Relaxed structures from a DFT study of these cases:
- a Si vacancy with added 2 H near the interface of SiO2 on the polar faces of 4H-SiC
- a Si vacancy near the interface of SiO2 on the polar faces of 4H-SiC

They can include metastable forms and reference structures, such as a clean host or a free molecule. Learned potentials proposed many of the starting structures, and made any amorphous part.

A periodic cell (C91H10O63Si119, charge -1, net moment 1 μB), relaxed in HSE06:
283
Lattice="11.0972 0 0 -0.4268 11.089 0 -0.8096 0.6209 25.9901" pbc="T T T"
C 4.061 4.618 0.507
C 4.94 1.612 0.634
C 7.956 1.043 0.737
C 0.964 5.291 0.73
C 6.15 6.854 0.718
C 3.17 7.618 0.651
C 8.265 9.027 0.707
C 10.845 0.106 0.78
C 1.88 2.371 0.766
C 10.003 3.045 0.799
C 7.025 3.882 0.794
C 9.178 6.06 0.814
C 0.176 8.282 0.815
C 5.302 9.805 0.786
C 2.312 10.552 0.766
Si 3.627 2.88 1.225
Si 2.748 5.84 1.173
Si 5.729 5.12 1.305
Si 4.873 8.077 1.346
Si 7.027 10.32 1.276
Si 1.453 0.652 1.388
Si 6.588 2.165 1.358
Si 0.599 3.569 1.391
Si 8.729 4.312 1.401
Si -0.233 6.576 1.444
Si 7.847 7.316 1.356
Si 1.889 8.811 1.353
Si 9.972 9.492 1.384
Si 4.03 11.033 1.362
Si 9.626 1.358 1.504
C 2.737 5.832 3.126
C 6.579 2.142 3.243
C 3.609 2.885 3.158
C 5.713 5.103 3.202
C 7.863 7.312 3.238
C 4.865 8.065 3.226
C 1.89 8.797 3.239
C 7.02 10.305 3.195
C 4.022 11.027 3.242
C 1.454 0.659 3.266
C 9.587 1.379 3.338
C 0.604 3.598 3.268
C 8.722 4.349 3.271
C -0.235 6.562 3.295
C 9.984 9.512 3.265
Si 5.293 3.377 3.845
Si 2.328 4.113 3.82
Si 4.431 6.332 3.826
Si 6.578 8.564 3.84
Si 6.155 0.419 3.865
Si 3.17 1.169 3.858
Si 0.195 1.886 3.925
Si 8.282 2.624 3.894
Si 10.431 4.835 3.897
Si 7.422 5.587 3.859
Si 1.482 7.062 3.854
Si 9.567 7.795 3.893
Si 3.59 9.299 3.868
Si 0.601 10.017 3.885
Si 8.71 10.741 3.903
C 5.289 3.37 5.742
C 2.322 4.114 5.729
C 7.42 5.587 5.747
C 4.429 6.334 5.726
C 1.471 7.064 5.747
C 6.568 8.557 5.736
C 6.147 0.407 5.754
C 3.16 1.163 5.758
C 0.178 1.889 5.797
C 8.275 2.622 5.772
C 10.422 4.841 5.772
C 9.563 7.798 5.773
C 3.582 9.296 5.759
C 0.595 10.022 5.776
C 8.701 10.745 5.781
Si 1.457 0.659 6.408
Si 9.556 1.385 6.389
Si 6.562 2.128 6.378
Si 3.588 2.883 6.387
Si 0.618 3.62 6.384
Si 8.706 4.352 6.375
Si 5.704 5.102 6.357
Si 2.737 5.832 6.381
Si -0.238 6.57 6.375
Si 7.842 7.319 6.365
Si 4.859 8.059 6.369
Si 1.88 8.791 6.39
Si 9.985 9.522 6.406
Si 6.992 10.268 6.399
Si 4.012 11.018 6.391
C 8.705 4.348 8.247
C 5.694 5.104 8.233
C -0.242 6.575 8.248
C 7.833 7.325 8.237
C 1.447 0.662 8.295
C 9.549 1.381 8.257
C 6.552 2.119 8.255
C 3.582 2.878 8.281
C 0.617 3.621 8.259
C 2.724 5.83 8.272
C 4.851 8.058 8.257
C 1.868 8.792 8.274
C 9.977 9.527 8.288
C 6.985 10.273 8.285
C 4.002 11.015 8.281
Si 6.962 3.853 8.829
Si 9.134 6.106 8.829
Si 7.846 0.912 8.918
Si 4.851 1.646 8.938
Si 1.878 2.393 8.93
Si 10.013 3.093 8.853
Si 4 4.601 8.915
Si 1.017 5.34 8.922
Si 6.13 6.824 8.879
Si 3.145 7.557 8.902
Si 0.16 8.293 8.914
Si 8.262 9.038 8.916
Si 5.277 9.78 8.917
Si 2.3 10.515 8.919
Si -0.698 11.254 8.921
C 10.024 3.075 10.708
C 6.95 3.848 10.67
C 9.126 6.11 10.673
C 7.845 0.92 10.818
C 1.871 2.401 10.831
C 3.997 4.604 10.815
C 1.005 5.337 10.832
C 6.12 6.824 10.762
C 3.129 7.557 10.788
C 0.144 8.289 10.802
C 8.247 9.035 10.811
C 5.27 9.782 10.813
C 2.29 10.517 10.802
C -0.709 11.256 10.811
C 4.844 1.647 10.858
Si 8.702 4.339 11.09
Si 1.432 0.665 11.415
Si 6.572 2.168 11.437
Si 5.732 5.09 11.375
Si -0.307 6.559 11.431
Si 7.832 7.278 11.385
Si 4.843 8.053 11.414
Si 1.849 8.792 11.422
Si 9.96 9.528 11.43
Si 6.974 10.283 11.447
Si 9.551 1.41 11.473
Si 3.564 2.895 11.5
Si 0.567 3.612 11.47
Si 2.722 5.838 11.457
Si 3.986 10.994 11.48
C 8.726 4.29 12.808
C 5.783 5.076 13.242
C 1.432 0.666 13.266
C 6.582 2.208 13.342
C -0.346 6.536 13.344
C 7.894 7.146 13.253
C 4.645 7.993 13.263
C 1.811 8.797 13.291
C 9.946 9.538 13.306
C 6.97 10.4 13.319
C 0.532 3.614 13.422
C 2.737 5.848 13.357
C 3.984 10.989 13.395
C 9.551 1.426 13.452
C 3.545 2.916 13.455
H 7.073 7.721 13.687
H 6.658 9.435 13.729
Si 7.613 5.367 13.778
Si 8.328 2.851 13.872
Si 5.314 3.423 13.941
Si 10.156 4.774 13.856
Si 4.53 6.283 13.916
Si 1.377 7.069 13.912
Si 9.487 7.808 13.917
Si 0.555 10.037 13.896
Si 6.119 0.499 13.963
Si 3.121 1.141 13.957
Si 0.191 1.86 14.007
Si 3.495 9.234 14.028
Si 8.67 10.756 13.993
Si 2.214 4.188 14.052
C 8.679 4.365 15.125
H 1.246 7.147 15.364
O 4.816 6.165 15.528
O 9.228 7.934 15.512
O 0.629 10.205 15.534
O 6.036 0.615 15.564
O 2.932 1.01 15.581
O 5.51 3.644 15.557
O 3.308 8.962 15.629
O 8.627 10.486 15.607
O 0.422 1.643 15.66
O 2 4.48 15.669
Si 1.522 0.521 16.232
H 8.647 4.409 16.209
Si 8.42 9.056 16.404
Si 5.215 4.922 16.507
O 6.885 8.712 16.663
Si 6.271 0.954 17.119
H 10.425 1.752 17.056
Si 2.44 5.148 17.095
O 2.507 6.755 17.064
Si 3.179 8.247 17.107
O 7.503 1.996 17.278
O 3.916 4.578 17.396
O 6.323 5.25 17.624
O 4.939 1.694 17.696
O 4.658 8.19 17.679
O 9.205 9.023 17.826
O 1.265 11.467 17.82
O 10.048 1.541 17.919
O 6.185 10.697 17.879
O 2.143 9.069 18.044
Si 5.956 9.076 18.203
O 1.56 4.599 18.336
Si 8.676 2.229 18.364
O 8.878 3.837 18.512
O 9.147 6.509 18.728
Si 1.611 10.305 18.938
Si 8.639 8.04 18.988
O 7.046 8.18 19.087
Si 4.628 2.288 19.17
Si 5.955 5.111 19.239
O 3.051 2.622 19.342
O 5.483 3.595 19.523
Si 8.812 5.125 19.486
Si 1.941 3.731 19.664
H 4.953 6.08 19.67
O 5.104 9.552 19.663
O 8.245 1.537 19.765
O 0.251 10.058 19.769
O 7.321 5.282 20.086
O 2.728 10.64 20.062
O 5.119 1.163 20.201
O 0.584 3.029 20.2
O 9.289 8.522 20.381
Si 4.331 10.681 20.438
O 9.84 4.871 20.704
O 2.468 4.703 20.882
Si -0.864 9.717 20.878
Si 8.742 1.181 21.252
Si -0.457 3.606 21.307
O 9.313 10.989 21.281
O 9.62 2.455 21.754
O 1.079 6.719 21.802
O 4.73 10.575 22.034
O 7.435 0.964 22.205
Si 1.687 5.264 22.184
O -0.135 9.092 22.196
O 0.468 4.218 22.513
Si 0.223 7.655 22.804
Si 5.676 11.49 22.969
O 9.986 6.814 23.238
O 2.575 5.486 23.521
O 5.179 1.485 23.737
O 8.827 4.464 24.125
O 1.161 7.873 24.115
O 4.181 3.679 24.244
O 5.099 5.987 24.337
O 3.942 8.182 24.3
O 6.678 8.244 24.313
O 6.187 10.663 24.264
O 2.627 1.582 24.381
O 9.736 2.027 24.35
O 2.375 10.106 24.351
O 8.725 10.363 24.367
O -0.002 11.267 24.354
Si 9.592 5.879 24.485
Si 3.712 5.15 24.615
Si 4.108 2.165 24.715
Si 5.322 7.511 24.841
Si 2.449 8.556 24.795
Si 7.312 9.679 24.837
Si 1.499 11.321 24.912
Si 9.628 11.627 24.907
Si 8.777 3.124 25.063
O -0.107 5.645 25.314
O 7.412 2.161 25.352
O 8.553 6.757 25.375
H 0.982 2.998 25.662
H 6.245 4.491 25.69
H -0.655 8.858 25.711
H 4.467 10.436 25.682

A periodic cell (C91H10O63Si119, charge -2), relaxed in HSE06:
283
Lattice="11.0972 0 0 -0.4268 11.089 0 -0.8096 0.6209 25.9901" pbc="T T T"
C 4.061 4.619 0.508
C 4.941 1.614 0.634
C 7.957 1.044 0.738
C 0.964 5.292 0.731
C 6.151 6.855 0.718
C 3.17 7.619 0.651
C 8.265 9.029 0.707
C 10.845 0.106 0.78
C 1.88 2.372 0.766
C 10.004 3.046 0.8
C 7.026 3.883 0.794
C 9.178 6.061 0.814
C 0.176 8.283 0.815
C 5.302 9.807 0.786
C 2.313 10.553 0.767
Si 3.628 2.881 1.229
Si 2.748 5.841 1.177
Si 5.73 5.121 1.308
Si 4.873 8.079 1.349
Si 7.027 10.322 1.28
Si 1.453 0.653 1.391
Si 6.589 2.167 1.362
Si 0.599 3.571 1.395
Si 8.729 4.314 1.404
Si -0.232 6.577 1.446
Si 7.847 7.318 1.358
Si 1.889 8.812 1.356
Si 9.973 9.493 1.387
Si 4.031 11.034 1.365
Si 9.626 1.359 1.507
C 2.737 5.833 3.126
C 6.579 2.143 3.242
C 3.609 2.886 3.158
C 5.713 5.104 3.202
C 7.863 7.313 3.238
C 4.865 8.066 3.225
C 1.89 8.798 3.239
C 7.02 10.306 3.195
C 4.022 11.028 3.242
C 1.455 0.66 3.266
C 9.587 1.38 3.338
C 0.605 3.599 3.267
C 8.722 4.35 3.271
C -0.235 6.564 3.295
C 9.984 9.513 3.264
Si 5.293 3.378 3.849
Si 2.328 4.114 3.824
Si 4.432 6.333 3.831
Si 6.578 8.565 3.845
Si 6.155 0.42 3.87
Si 3.171 1.17 3.863
Si 0.196 1.887 3.93
Si 8.283 2.625 3.899
Si 10.431 4.836 3.901
Si 7.423 5.588 3.863
Si 1.483 7.063 3.858
Si 9.567 7.796 3.898
Si 3.591 9.3 3.873
Si 0.601 10.018 3.89
Si 8.71 10.742 3.908
C 5.29 3.372 5.741
C 2.322 4.115 5.728
C 7.42 5.588 5.747
C 4.429 6.335 5.725
C 1.472 7.065 5.746
C 6.568 8.558 5.736
C 6.147 0.407 5.754
C 3.161 1.164 5.758
C 0.179 1.889 5.797
C 8.275 2.623 5.771
C 10.423 4.842 5.772
C 9.563 7.799 5.773
C 3.583 9.297 5.758
C 0.596 10.023 5.775
C 8.701 10.746 5.781
Si 1.457 0.66 6.415
Si 9.557 1.386 6.395
Si 6.562 2.129 6.383
Si 3.589 2.884 6.393
Si 0.619 3.621 6.39
Si 8.706 4.353 6.38
Si 5.704 5.104 6.365
Si 2.738 5.833 6.388
Si -0.237 6.571 6.381
Si 7.841 7.321 6.373
Si 4.859 8.06 6.378
Si 1.881 8.792 6.397
Si 9.985 9.523 6.413
Si 6.991 10.269 6.407
Si 4.012 11.018 6.398
C 8.706 4.349 8.245
C 5.694 5.106 8.233
C -0.24 6.576 8.247
C 7.832 7.326 8.238
C 1.447 0.663 8.295
C 9.55 1.381 8.256
C 6.552 2.12 8.253
C 3.582 2.879 8.281
C 0.618 3.623 8.259
C 2.725 5.831 8.271
C 4.851 8.059 8.256
C 1.869 8.793 8.273
C 9.977 9.527 8.288
C 6.984 10.273 8.286
C 4.003 11.015 8.281
Si 6.962 3.855 8.834
Si 9.134 6.108 8.834
Si 7.845 0.912 8.923
Si 4.851 1.646 8.944
Si 1.879 2.394 8.936
Si 10.014 3.094 8.858
Si 4 4.604 8.923
Si 1.02 5.342 8.929
Si 6.127 6.828 8.895
Si 3.147 7.558 8.918
Si 0.163 8.294 8.921
Si 8.261 9.039 8.924
Si 5.274 9.776 8.933
Si 2.301 10.514 8.926
Si -0.697 11.254 8.927
C 10.026 3.075 10.708
C 6.951 3.85 10.669
C 9.129 6.11 10.67
C 7.846 0.922 10.815
C 1.872 2.4 10.831
C 3.998 4.606 10.816
C 1.008 5.337 10.832
C 6.119 6.828 10.766
C 3.137 7.559 10.784
C 0.145 8.289 10.803
C 8.248 9.036 10.813
C 5.269 9.781 10.814
C 2.291 10.517 10.802
C -0.708 11.257 10.812
C 4.845 1.649 10.854
Si 8.703 4.341 11.09
Si 1.436 0.662 11.419
Si 6.572 2.17 11.439
Si 5.734 5.099 11.383
Si -0.305 6.559 11.435
Si 7.83 7.276 11.392
Si 1.859 8.785 11.431
Si 9.961 9.526 11.436
Si 9.55 1.41 11.476
Si 3.567 2.899 11.504
Si 0.569 3.613 11.475
Si 2.727 5.85 11.469
Si 4.845 8.054 11.505
Si 6.968 10.283 11.454
Si 3.992 10.992 11.484
C 8.728 4.289 12.806
C 5.781 5.087 13.244
C 1.434 0.663 13.268
C 6.58 2.213 13.341
C -0.342 6.536 13.344
C 7.907 7.147 13.252
C 4.774 8.033 13.304
C 1.816 8.797 13.294
C 9.948 9.539 13.309
C 6.978 10.406 13.317
C 0.531 3.61 13.423
C 2.737 5.839 13.361
C 3.986 10.985 13.386
C 9.552 1.425 13.453
C 3.545 2.914 13.452
H 7.049 7.707 13.64
H 6.609 9.438 13.682
Si 7.61 5.374 13.769
Si 6.117 0.494 13.95
Si 8.325 2.852 13.868
Si 5.311 3.436 13.933
Si 10.157 4.775 13.853
Si 4.542 6.363 13.891
Si 1.388 7.068 13.906
Si 9.489 7.805 13.914
Si 0.568 10.025 13.895
Si 3.131 1.131 13.95
Si 0.192 1.857 14.004
Si 2.218 4.194 14.045
Si 3.557 9.17 13.989
Si 8.667 10.752 13.99
C 8.678 4.366 15.12
H 1.242 7.14 15.358
O 4.788 6.157 15.521
O 9.235 7.934 15.515
O 0.629 10.202 15.536
O 6.039 0.617 15.556
O 2.935 1.012 15.578
O 5.507 3.638 15.556
O 3.303 8.946 15.612
O 8.629 10.488 15.61
O 0.419 1.639 15.661
O 1.999 4.469 15.671
Si 1.526 0.517 16.221
H 8.646 4.41 16.203
Si 8.429 9.057 16.401
Si 5.204 4.926 16.487
O 6.899 8.713 16.687
H 10.422 1.731 17.044
Si 6.263 0.951 17.108
Si 2.445 5.146 17.086
O 2.508 6.752 17.078
Si 3.187 8.245 17.082
O 7.495 1.995 17.283
O 3.918 4.572 17.402
O 6.317 5.249 17.612
O 4.933 1.693 17.693
O 4.66 8.194 17.683
O 9.215 9.024 17.828
O 1.267 11.468 17.816
O 10.046 1.541 17.914
O 6.169 10.701 17.883
O 2.155 9.068 18.035
Si 5.962 9.073 18.196
O 1.563 4.598 18.334
Si 8.674 2.225 18.356
O 8.878 3.832 18.516
O 9.148 6.508 18.73
Si 1.621 10.302 18.922
Si 8.643 8.041 18.985
O 7.051 8.186 19.101
Si 4.628 2.289 19.164
Si 5.946 5.111 19.219
O 3.051 2.618 19.352
O 5.48 3.596 19.523
Si 8.803 5.124 19.483
Si 1.942 3.731 19.657
H 4.946 6.079 19.659
O 5.115 9.549 19.674
O 8.25 1.534 19.764
O 0.263 10.056 19.767
O 7.31 5.283 20.075
O 2.732 10.643 20.054
O 5.122 1.166 20.2
O 0.581 3.035 20.198
O 9.301 8.516 20.38
Si 4.334 10.682 20.43
O 9.825 4.87 20.71
O 2.466 4.7 20.883
Si -0.854 9.715 20.868
Si 8.748 1.177 21.246
Si -0.462 3.607 21.302
O 9.32 10.986 21.278
O 9.623 2.45 21.756
O 1.079 6.719 21.803
O 4.725 10.582 22.034
O 7.441 0.96 22.204
Si 1.685 5.262 22.182
O -0.13 9.094 22.195
O 0.463 4.22 22.512
Si 0.224 7.657 22.802
Si 5.677 11.492 22.965
O 9.987 6.818 23.24
O 2.571 5.483 23.521
O 5.185 1.49 23.739
O 8.828 4.465 24.125
O 1.161 7.872 24.115
O 4.181 3.681 24.245
O 5.096 5.989 24.335
O 3.941 8.184 24.3
O 6.677 8.246 24.314
O 6.187 10.664 24.261
O 2.631 1.581 24.38
O 9.738 2.03 24.353
O 2.373 10.106 24.352
O 8.725 10.365 24.368
O -0.001 11.27 24.355
Si 9.593 5.88 24.485
Si 3.71 5.151 24.616
Si 4.112 2.166 24.717
Si 5.321 7.512 24.843
Si 2.448 8.557 24.797
Si 7.311 9.682 24.838
Si 1.501 11.322 24.914
Si 9.628 11.628 24.909
Si 8.778 3.126 25.066
O -0.106 5.647 25.314
O 7.414 2.162 25.352
O 8.553 6.758 25.374
H 0.983 2.998 25.662
H 6.245 4.492 25.69
H -0.655 8.859 25.711
H 4.469 10.438 25.682

A periodic cell (C91H10O63Si119, charge +3, net moment 1 μB), relaxed in HSE06:
283
Lattice="11.0972 0 0 -0.4268 11.089 0 -0.8096 0.6209 25.9901" pbc="T T T"
C 4.06 4.633 0.514
C 3.155 7.627 0.616
C 7.955 1.05 0.747
C 4.934 1.632 0.654
C 0.964 5.303 0.731
C 6.148 6.869 0.711
C 8.269 9.037 0.717
C 10.846 0.12 0.777
C 1.883 2.386 0.773
C 10.007 3.055 0.797
C 7.027 3.896 0.794
C 9.177 6.072 0.816
C 0.175 8.295 0.814
C 5.298 9.821 0.791
C 2.312 10.566 0.767
Si 3.625 2.899 1.242
Si 2.746 5.855 1.173
Si 5.733 5.136 1.307
Si 4.865 8.091 1.333
Si 1.888 8.824 1.347
Si 7.026 10.332 1.284
Si 1.455 0.668 1.392
Si 6.592 2.182 1.365
Si 0.601 3.583 1.394
Si 8.731 4.325 1.403
Si -0.231 6.59 1.444
Si 7.847 7.326 1.359
Si 9.977 9.506 1.39
Si 4.028 11.046 1.371
Si 9.626 1.37 1.51
C 2.746 5.853 3.128
C 3.617 2.908 3.171
C 5.722 5.122 3.208
C 7.87 7.329 3.244
C 4.869 8.082 3.222
C 1.9 8.815 3.238
C 7.028 10.322 3.203
C 1.463 0.678 3.273
C 9.596 1.398 3.345
C 6.588 2.162 3.252
C 0.614 3.619 3.273
C 8.731 4.366 3.276
C -0.227 6.581 3.3
C 9.994 9.532 3.271
C 4.029 11.046 3.252
Si 5.304 3.399 3.848
Si 2.337 4.137 3.821
Si 4.441 6.352 3.824
Si 6.584 8.582 3.835
Si 6.165 0.44 3.865
Si 3.179 1.191 3.859
Si 0.205 1.907 3.925
Si 8.292 2.643 3.895
Si 10.44 4.854 3.896
Si 7.432 5.605 3.858
Si 1.493 7.083 3.85
Si 9.576 7.814 3.891
Si 3.6 9.318 3.865
Si 0.614 10.036 3.883
Si 8.72 10.76 3.903
C 2.339 4.144 5.741
C 4.448 6.359 5.736
C 6.585 8.58 5.742
C 6.165 0.432 5.764
C 3.178 1.192 5.767
C 0.195 1.915 5.806
C 8.291 2.646 5.78
C 5.308 3.398 5.756
C 10.439 4.865 5.78
C 7.438 5.61 5.757
C 1.491 7.09 5.753
C 9.581 7.822 5.78
C 3.603 9.32 5.767
C 0.617 10.045 5.785
C 8.719 10.769 5.788
Si 1.476 0.687 6.399
Si 9.572 1.41 6.382
Si 6.581 2.154 6.375
Si 3.607 2.913 6.384
Si 0.638 3.647 6.379
Si 8.724 4.375 6.368
Si 5.724 5.129 6.358
Si 2.758 5.862 6.381
Si -0.216 6.594 6.364
Si 7.861 7.343 6.355
Si 4.879 8.083 6.364
Si 1.904 8.815 6.385
Si 10.005 9.547 6.396
Si 7.011 10.293 6.39
Si 4.029 11.045 6.383
C 7.863 7.35 8.247
C 1.471 0.697 8.3
C 9.569 1.41 8.267
C 6.577 2.149 8.271
C 3.608 2.915 8.296
C 0.643 3.655 8.271
C 8.729 4.374 8.261
C 5.723 5.139 8.258
C 2.756 5.869 8.296
C -0.209 6.602 8.253
C 4.884 8.087 8.273
C 1.904 8.821 8.289
C 10.005 9.555 8.297
C 7.01 10.299 8.297
C 4.025 11.049 8.289
Si 10.041 3.122 8.841
Si 6.987 3.882 8.831
Si 9.171 6.128 8.806
Si 7.866 0.937 8.913
Si 4.875 1.681 8.927
Si 1.906 2.427 8.921
Si 4.029 4.638 8.916
Si 1.054 5.372 8.916
Si 6.163 6.859 8.877
Si 3.188 7.594 8.915
Si 0.196 8.321 8.891
Si 8.29 9.064 8.893
Si 5.296 9.813 8.902
Si 2.322 10.552 8.906
Si -0.67 11.29 8.9
C 10.056 3.107 10.713
C 6.98 3.883 10.697
C 9.179 6.129 10.669
C 7.862 0.938 10.849
C 1.903 2.442 10.844
C 4.039 4.654 10.844
C 6.176 6.872 10.813
C 3.201 7.611 10.84
C 0.19 8.32 10.794
C 8.283 9.053 10.828
C 5.286 9.829 10.807
C 2.308 10.564 10.807
C -0.682 11.298 10.806
C 4.869 1.693 10.868
C 1.057 5.377 10.858
Si 8.739 4.361 11.071
Si 7.904 7.299 11.293
Si 1.453 0.712 11.404
Si 9.572 1.442 11.44
Si 6.591 2.198 11.435
Si 5.769 5.135 11.38
Si -0.254 6.598 11.403
Si 1.89 8.838 11.401
Si 10.011 9.564 11.371
Si 6.979 10.289 11.431
Si 3.596 2.944 11.49
Si 0.602 3.647 11.457
Si 2.777 5.896 11.47
Si 4.909 8.125 11.457
Si 3.999 11.048 11.453
C 8.767 4.332 12.803
O 8.093 7.063 13.093
C 9.963 9.566 13.244
C 1.431 0.719 13.287
C 5.85 5.187 13.289
C 1.852 8.849 13.284
C 6.877 10.242 13.339
C 6.598 2.242 13.382
C 0.563 3.657 13.44
C 2.827 5.955 13.405
C -0.307 6.579 13.353
C 5.008 8.246 13.422
C 3.972 11.061 13.39
C 9.534 1.455 13.456
C 3.58 2.992 13.473
Si 7.668 5.4 13.741
Si 10.207 4.819 13.85
Si 6.114 0.499 13.933
Si 8.337 2.896 13.861
Si 1.421 7.138 13.907
Si 9.522 7.846 13.861
C 6.268 8.967 13.927
Si 0.58 10.075 13.869
Si 8.639 10.764 13.897
Si 3.127 1.217 13.95
Si 0.178 1.899 14.007
Si 5.345 3.49 13.96
Si 2.261 4.262 14.043
Si 4.635 6.453 13.954
Si 3.526 9.312 13.985
C 8.718 4.498 15.131
O 6.76 8.52 15.153
H 1.239 7.25 15.358
O 0.645 10.214 15.532
O 8.63 10.371 15.509
O 6.057 0.464 15.556
O 2.915 1.083 15.589
O 5.534 3.712 15.596
O 4.888 6.298 15.621
O 3.299 9.006 15.63
O 0.341 1.644 15.719
O 1.985 4.535 15.667
Si 8.341 8.767 15.675
Si 1.518 0.546 16.2
H 8.669 4.58 16.214
Si 5.215 4.971 16.541
H 5.097 7.659 16.896
H -0.548 1.808 17
Si 2.968 8.302 17.031
Si 6.283 0.761 17.09
Si 2.398 5.162 17.095
O 2.431 6.795 17.113
O 7.631 1.672 17.235
O 8.621 8.389 17.194
O 3.892 4.651 17.403
O 4.622 8.174 17.596
O 5.015 1.538 17.712
O 6.267 5.339 17.711
O 1.64 0.438 17.808
O 6.119 10.41 17.817
O 10.177 1.801 17.956
O 2.196 9.176 18.108
O 1.522 4.592 18.322
Si 8.555 2.164 18.43
H -0.246 2.128 18.607
O 8.628 3.743 18.599
Si 5.649 9.115 18.623
O 8.967 6.36 18.724
Si 8.398 7.864 18.698
O 6.788 8.048 18.934
Si 1.507 10.392 18.959
Si 4.598 2.221 19.129
O 3.026 2.587 19.211
Si 5.864 5.062 19.31
O 5.501 3.5 19.431
Si 1.929 3.693 19.627
Si 8.669 5.038 19.596
O 0.086 10.111 19.62
O 8.252 1.315 19.734
H 4.802 5.954 19.767
O 4.736 9.502 19.845
O 9.092 8.698 19.852
O 0.512 2.959 20.048
O 5.022 1.12 20.215
O 7.196 5.255 20.209
O 2.51 10.73 20.184
O 9.789 4.765 20.698
Si 10.086 9.628 20.711
Si 4.071 10.755 20.654
O 2.469 4.576 20.87
Si 8.684 1.056 21.297
Si -0.474 3.505 21.287
O 9.207 10.844 21.301
O 9.604 2.335 21.66
O 1.043 6.571 21.743
O -0.288 8.838 21.895
O 7.339 0.915 22.167
Si 1.693 5.16 22.193
O 4.599 10.608 22.155
O 0.497 4.058 22.447
Si 0.196 7.545 22.728
Si 5.628 11.503 23.072
O 9.97 6.732 23.202
O 2.549 5.438 23.516
O 5.171 1.53 23.777
O 1.163 7.929 23.961
O 8.833 4.444 24.112
O 4.176 3.694 24.245
O 9.716 2.018 24.314
O 5.073 6.006 24.316
O 3.932 8.198 24.27
O 6.67 8.256 24.296
O 2.364 10.128 24.33
O 6.18 10.659 24.3
O -0.008 11.264 24.337
O 2.618 1.599 24.378
O 8.714 10.37 24.351
Si 9.576 5.861 24.504
Si 3.706 5.157 24.635
Si 4.081 2.196 24.76
Si 5.31 7.525 24.836
Si 2.432 8.571 24.754
Si 7.322 9.669 24.86
Si 1.49 11.335 24.917
Si 9.626 11.629 24.91
Si 8.777 3.114 25.071
O -0.101 5.686 25.306
O 7.417 2.151 25.356
O 8.536 6.753 25.369
H 0.992 3.014 25.669
H 6.25 4.505 25.69
H -0.658 8.873 25.709
H 4.456 10.456 25.689
